Calculated properties

optB88-vdW run on Ba₂SrF₆ in Immm, orthorhombic (remark: doubtful: it includes the strain energy of another functional's geometry) finished: formation energy = -4.15 eV/atom